Simulation summary

GGA-PBEsol run on Ti-Co-Cu compound TiCoCu [I4mm, #107], (001) in-plane biaxial strain of +2.4% (remark: doubtful) finished: energy relative to the unstrained cell = 10.42 meV/atom
r2SCAN+D3(BJ) run on C4F6 [R-3m, #166], biaxially strained by +3% in the (0001) plane, cell otherwise fixed finished: energy relative to the unstrained cell = 1.063 meV/atom, mean in-plane stress, positive in tension = 0.380 GPa
GFN1-xTB (tight binding) run on epsilon-Ti2N [P42/mnm], +2.4% biaxial strain in the (110) plane, other dimensions held finished: energy relative to the unstrained cell = 17.91 meV/atom, mean in-plane stress, positive in tension = 8.714 GPa
r²SCAN run on GaBN2 [P-4m2], -1% uniaxial strain along [110] finished: energy relative to the unstrained cell = 0.901 meV/atom, uniaxial stress, positive in tension = -3.166 GPa
MACE-MPA-0 (machine-learned potential) run on Sc4O [Cmce], +1.2% shear strain between [001] and [010] finished: energy relative to the unstrained cell = 0.392 meV/atom, shear stress = 0.536 GPa
LDA run on sodium strontium antimonide (NaSrSb) [P63/mmc, #194], -0.5% [1-100] uniaxial strain finished: energy relative to the unstrained cell = 0.041 meV/atom, uniaxial stress, positive in tension = -0.089 GPa
r2SCAN+rVV10+SOC run on lithium uranium oxide (Li4UO5) [I4/m, #87], (001) in-plane biaxial strain of +1.5% finished: energy relative to the unstrained cell = 2.251 meV/atom, mean in-plane stress, positive in tension = 2.352 GPa
r2SCAN+D3(BJ) run on Sn3TiSSe7 [P3m1, #156], biaxially strained by +1.5% in the (0001) plane, cell otherwise fixed finished: energy relative to the unstrained cell = 4.991 meV/atom, mean in-plane stress, positive in tension = 2.075 GPa
MACE-MPA-0 (machine-learned potential) run on Y-Co-Ni-Sn compound YCoNi3Sn6 [Cm, #8], (001) in-plane biaxial strain of -2% finished: energy relative to the unstrained cell = 6.349 meV/atom, mean in-plane stress, positive in tension = -2.630 GPa
MACE-MPA-0+D3(BJ) (machine-learned potential) run on orthorhombic SiSe2 [Ibam, #72], (001) in-plane biaxial strain of +3% finished: energy relative to the unstrained cell = 5.065 meV/atom, mean in-plane stress, positive in tension = 0.836 GPa
SevenNet-l3i5 (machine-learned potential) run on Ti-Co-Al compound TiCo6Al6 [Immm, #71], (001) in-plane biaxial strain of -2% finished: energy relative to the unstrained cell = 9.612 meV/atom, mean in-plane stress, positive in tension = -6.255 GPa
rev-vdW-DF2 run on Mo2O2ICl7 [P1, #1], (100) in-plane biaxial strain of -1.5% finished: energy relative to the unstrained cell = 2.241 meV/atom, mean in-plane stress, positive in tension = -0.851 GPa
r²SCAN run on MnP-type NiGe, (001) in-plane biaxial strain of +2% (remark: doubtful) finished: energy relative to the unstrained cell = 7.888 meV/atom
PET-OMat-S (machine-learned potential) run on MoNiCuAl [P4mm], -2% biaxial strain in the (100) plane finished: energy relative to the unstrained cell = 6.411 meV/atom, mean in-plane stress, positive in tension = -3.917 GPa
MACE-MPA-0 (machine-learned potential) run on yttrium bismuth oxide (Y2BiO2) [I4/mmm, #139], +3.6% strain along [100], no Poisson relaxation finished: energy relative to the unstrained cell = 8.713 meV/atom, uniaxial stress, positive in tension = 3.685 GPa
r²SCAN run on Hg3SSe2 [P3m1], -2% uniaxial strain along [0001] finished: energy relative to the unstrained cell = 2.137 meV/atom, uniaxial stress, positive in tension = -1.164 GPa
PET-MAD-S 1.6 (machine-learned potential) run on zirconium mercury antimonide (ZrHg2Sb) [I-4m2, #119], (001) in-plane biaxial strain of -2.4% finished: energy relative to the unstrained cell = 10.91 meV/atom, mean in-plane stress, positive in tension = -3.775 GPa
PET-OMat-S (machine-learned potential) run on Rh-Pt compound RhPt3 [Pm-3m, #221], (001) in-plane biaxial strain of +1.2% finished: energy relative to the unstrained cell = 2.795 meV/atom, mean in-plane stress, positive in tension = 2.361 GPa
MACE-MPA-0 (machine-learned potential) run on barium aluminum oxide (BaAl4O7) [C2/c, #15], +1.2% [001] uniaxial strain finished: energy relative to the unstrained cell = 0.982 meV/atom, uniaxial stress, positive in tension = 1.833 GPa
PET-OMat-S (machine-learned potential) run on Fe-Rh-Au-Ga compound FeRh4AuGa2 [P4/mmm, #123], (001) in-plane biaxial strain of +3% (remark: doubtful: it relaxed to a cell whose proportions differ from the given one's by over 8%) finished: energy relative to the unstrained cell = 8.148 meV/atom, mean in-plane stress, positive in tension = 3.141 GPa
SevenNet-0 (machine-learned potential) run on SnSc6GeS4 [C2/m, #12], -2% [010] uniaxial strain finished: energy relative to the unstrained cell = 1.260 meV/atom, uniaxial stress, positive in tension = -1.078 GPa
HSE run on Al4CO4 [Cmc21], +2% biaxial strain in the (001) plane (remark: doubtful: two programs disagree under PBEsol) finished: energy relative to the unstrained cell = 7.875 meV/atom
r²SCAN run on lead tin telluride (PbSnTe2) [P4/mmm, #123], (001) in-plane biaxial strain of -2.25% finished: energy relative to the unstrained cell = 14.95 meV/atom, mean in-plane stress, positive in tension = -3.250 GPa
GGA-PBEsol run on SnSeTe [C2/m, #12], (100) in-plane biaxial strain of +0.5% finished: energy relative to the unstrained cell = 0.098 meV/atom, mean in-plane stress, positive in tension = 0.176 GPa
PET-OMat-S+D3(BJ) (machine-learned potential) run on rubidium palladium hydride (Rb2PdH6) [Fm-3m, #225], biaxially strained by +1% in the (001) plane, cell otherwise fixed finished: energy relative to the unstrained cell = 0.372 meV/atom, mean in-plane stress, positive in tension = 0.352 GPa
GGA-PBEsol run on magnesium gallium hafnium oxide (MgGa2HfO6) [R3, #146], -1.5% [0001] uniaxial strain finished: energy relative to the unstrained cell = 1.700 meV/atom, uniaxial stress, positive in tension = -3.205 GPa
PET-OMat-S (machine-learned potential) run on zirconium lead carbide (Zr3PbC) [Cmcm, #63], biaxially strained by +1.6% in the (010) plane, cell otherwise fixed finished: energy relative to the unstrained cell = 8.695 meV/atom, mean in-plane stress, positive in tension = 4.265 GPa
PET-OMAD-S (machine-learned potential) run on copper aluminum telluride (CuAlTe2) [I-42d, #122], (001) in-plane biaxial strain of +1.5% finished: energy relative to the unstrained cell = 2.257 meV/atom, mean in-plane stress, positive in tension = 0.892 GPa
GGA-PBEsol run on Co-Ni-Ag compound Co2NiAg3 [P3m1, #156], (0001) in-plane biaxial strain of -1% (remark: doubtful) finished: energy relative to the unstrained cell = 2.996 meV/atom
r²SCAN run on ZnMgGeSiAs4 [I-4, #82], +2.4% [110] uniaxial strain finished: energy relative to the unstrained cell = 3.633 meV/atom, uniaxial stress, positive in tension = 2.068 GPa
PET-OMAD-S (machine-learned potential) run on K4TlInCl6 [C2/m], +1% biaxial strain in the (010) plane finished: energy relative to the unstrained cell = 0.610 meV/atom, mean in-plane stress, positive in tension = 0.312 GPa
Stillinger-Weber (force field) run on Hg2Cd2STe3 [P3m1, #156], (0001) in-plane biaxial strain of +1% finished: energy relative to the unstrained cell = 1.677 meV/atom, mean in-plane stress, positive in tension = 0.847 GPa